Within r2SCAN, an O atom (bonded to 3 In and 1 Ga; 3.10 Å from the defect) at an O vacancy holding one H (charge +1; as H on metal; the missing O was bonded to 1 In, 1 Ga and 1 Zn; nearest metals In at 2.0 Å, Zn at 2.0 Å, Ga at 3.4 Å, In at 3.6 Å and Zn at 4.1 Å) in amorphous InGaZnO4 of low density (4.75 g/cm³) (remark: such values missed their lab check; a learned potential made the glass) is found to have a ¹⁷O quadrupole coupling constant (C_Q) of -3.82 MHz and an asymmetry parameter η of the electric field gradient tensor of 0.54.